## monoclinic C4H7BrINTe2 (Cc, monoclinic), pressurized to 6 GPa
DFT-PBEsol results
calculated lowest direct bandgap: 1.336 eV